We ran DFT (LDA) on hexagonal CdSe (remark: doubtful: it includes the strain energy of another functional's geometry) and found that its energy relative to the NiAs-type phase is -110.6 meV atom⁻¹.
When HfPo in F-43m is calculated with RPA@r2SCAN, the energy relative to the NiAs-type phase is 881.0 meV atom⁻¹.